First-principles data

Q: What does HSE06 give for Sr2Pd3In (R-3m, No. 166) (on the lattice of Ca2Pd3In)?
A: The DOS near EF (about ±0.2 eV) is 0.346 states/eV per atom.